DFT-r2SCAN run on rhombohedral Tb4YN3 in R-3m, #166 finished: enthalpy of formation = -1.42 eV/atom